Calculated properties

thermal ALD, film: TiN, starting surface: TiN(100), mixed N/Ti termination, pulse sequence: Ti(CH3)Cl3, NH3, H2, doses: 10 Pa for 2 s then 100 Pa for 10 s then 100 Pa for 10 s, with 5 s purges by a mean-field microkinetic model on r2SCAN+rVV10//rev-vdW-DF2 (worse than guessing on published processes) (remark: this model missed its lab check; the model lacks some of a nitride's states, so a lack of growth may be false; growth from the precursor alone may be false; the model has no sink for the precursor's carbon, so any that stays limits growth; no growth of TiN; that may be false, as this functional puts deposition too far uphill) → net N GPC at 400 °C 0.094 atoms/nm², net Ti GPC at 400 °C 0.094 atoms/nm²